First-principles data

VMo2 [Cmcm, #63], (010) face, 19.5 Å film by HSE → electron work function 4.62 eV
ZrNiGe [Pnma, #62], (100) face, 6.5 Å film by DFT-LDA → electron work function 4.53 eV
HfPdNiAl [P63mc], (10-10) surface, 10.8 Å film by r2SCAN+rVV10 → electron work function 3.94 eV
Y5RuIr4 [P4/mmm, #123], (110) face, 4.8 Å film by GGA-PBEsol → electron work function 3.29 eV
AgCuAl3 [I4mm, #107], (110) face, 11.9 Å film by rev-vdW-DF2 → electron work function 4.57 eV
PtGaAl4 [I4_1/amd, #141], (110) face, 4.2 Å film by HSE → electron work function 4.52 eV
HfAuZn4 [P6/mmm, #191], (11-20) face, 6.4 Å film by GGA-PBEsol → electron work function 4.55 eV
Hf2NiGe2 [C2/m, #12], (010) face, 3.9 Å film by GGA-PBEsol → electron work function 4.43 eV
Co2Pt3Ni4 [C2/m], (100) surface, 10.4 Å film by r²SCAN → electron work function 4.56 eV
Ta2Ru [I4/mmm, #139], (001) face, 4.8 Å film by GGA-PBEsol → electron work function 3.81 eV
Pt2AuZn3 [P4/mmm, #123], (110) face, 8.0 Å film by GGA-PBEsol → electron work function 4.87 eV
Ba4AsSe2 [Cmcm, #63], (010) face, 15.1 Å film by DFT-LDA → electron work function 0.85 eV